Simulation summary

| compound | space group | system | functional | result | experiment |
|---|---|---|---|---|---|
| Rh1 Sn1 Th1 | #189 | - | r2SCAN+rVV10 | spin polarization P of the electric current (P < 0 for minority spin) 0.00 %; √⟨v_F²⟩ 4.29 10⁵ m/s; lowest intraband plasma frequency over all polarization directions 1.65 eV; resistivity × mean free path (ρλ) 48.5 10⁻¹⁶ Ω m²; minimum ρλ over the transport axes 26.6 10⁻¹⁶ Ω m²; resistivity × electron MFP, worst axis 82.8 10⁻¹⁶ Ω m² | - |
| LaCuO2 | P63/mmc | - | r2SCAN, quasi-harmonic to first order | mean linear thermal expansion coefficient at 300 K from r2SCAN 3.3 ppm/°C; r2SCAN average linear TEC in the range 300–1000 K 4.2 ppm/°C; r2SCAN Grüneisen parameter γ at 300 K 0.53; (∂P/∂T)_V at 300 K (r2SCAN) 1.03 MPa/K; αa (300 K, r2SCAN) 3.1 ppm/°C; coefficient of thermal expansion αb in the b direction at 300 K calculated with r2SCAN 3.1 ppm/°C | - |
| I3 In1 Zr1 | #162 | - | r2SCAN+rVV10 | magnetic moment 0.00 μB per atom | - |
| B1 Nb6 Ta2 (041) surface | #63 | - | r²SCAN | γ_surf 2.65 J m-2 | - |
| B6 Mg4 O13 | #217 | - | r²SCAN | density 2.94 g/cm³; decomposition energy (negative if stable) 27 meV/atom; cohesive energy 6.26 eV/atom | - |
| O2 Ti1 | #60 | - | r2SCANh | static εr 195.9 | O2 Ti1 (rutile, P42/mnm): static permittivity 100 (298 K) |
| Ba2 Sb4 Si1 | #122 | temperature: 300, bands: hse06, carriers: electrons, doping: 19 | strained cells' stresses (r2SCAN) | longitudinal modulus used as AMSET input 56 GPa | - |
| F1 O10 Rb1 V4 | #36 | temperature: 300 | Boltzmann equation in PET-MAD, on a structure that the potential relaxed and DFT didn't | mean LTC at 300 K (phonon Boltzmann equation, machine-learned force field) 1.21 W/(m·K); lattice contribution to the thermal conductivity at 300 K, maximum over all directions (Boltzmann transport, machine-learnt potential) 1.46 W/(m·K); lowest directional lattice thermal conductivity at 300 K from the Boltzmann transport equation with a machine-learning interatomic potential 0.74 W/(m·K); ratio of κL along the most conductive direction to that along the least conductive at 300 K (Boltzmann transport, ML interatomic potential) 1.99; average isotopically pure lattice thermal conductivity at 300 K (BTE, machine-learning potential) 1.21 W/(m·K); phonon ⟨Γ/ω⟩ at 300 K (MLIP, BTE) 5.80 % | - |
| Ba3Bi4O12 | Im-3m | - | GGA-PBEsol | density 7.67 g/cm³; decomposition energy (negative if stable) 22 meV/atom; total density of states (TDOS) at EF 0.09 per eV per atom | - |
| ordered Mg0.5Zn0.5Cu | #225 | - | r2SCAN, at 300 K with vibrations | V(300 K) from r2SCAN with phonon contributions 13.82 Å³/atom | - |
| Al2 Mn1 Ni1 | #123 | - | r2SCAN, at 300 K with vibrations | V(300 K) from r2SCAN with phonon contributions 12.98 Å³/atom | - |
| Al3 O6 Y1 | #12 | - | HSE | calculated band gap 6.73 eV | - |